DFT results

Task: estimate the r2SCAN+U result for Sr2CoTeO6 [P21/c].
Answer: shear modulus 57 GPa and Young's modulus 151 GPa

Q: What does DFT (r2SCAN) give for Hf2Ta2C3 [R-3m]?
A: The density is 13.73 g cm⁻³, the formation energy with respect to competing phases is 3 meV per atom, the cohesive energy Ec is 8.27 eV atom⁻¹ and the DOS(EF) is 0.22 per eV per atom.

Task: estimate the DFT (r2SCAN) result for K2B2S7 [C2/c].
Answer: density 2.13 g cm⁻³, formation energy with respect to competing phases -19 meV per atom and cohesive energy Ec 3.93 eV atom⁻¹

Task: estimate the DFT (r2SCAN) result for Hf2N [P42/mnm].
Answer: density 13.37 g cm⁻³, formation energy with respect to competing phases 13 meV per atom, cohesive energy Ec 7.19 eV atom⁻¹ and DOS(EF) 0.40 per eV per atom

Task: estimate the DFT-PBEsol result for the (211) surface of TbZn [Pm-3m].
Answer: E_vac − EF 3.3 eV

Task: estimate the DFT (r2SCAN) result for La3Ni2In7 [Cmmm].
Answer: formation enthalpy -0.5 eV atom⁻¹

Q: What does r2SCAN+U give for Ba6Ni5O15 [R32] (remark: the magnetic order is undecided)?
A: The net spin moment is 0.1 Bohr magnetons per atom.

Task: estimate the r2SCAN+rVV10 result for the (201) surface of LaTh3N4 [Cmmm].
Answer: specific surface energy 1.3 J m-2